Computed values

With r2SCAN+rVV10, we obtain for hexagonal LaAu<sub>3</sub>Al<sub>2</sub> (No. 191) an electronic DOS in a window of about ±0.2 eV centered on the Fermi energy of 0.473 states/eV per atom.

With r2SCAN, we obtain for WNi4 (I4/m) (-3% biaxial strain in the (110) plane) an electronic DOS in a window of about ±0.2 eV centered on the Fermi energy of 0.799 states/eV per atom, an E<sub>strained</sub> − E<sub>unstrained</sub> of 26.65 meV/atom and a mean in-plane stress σ<sub>∥</sub> (positive = tensile) of -12.85 GPa.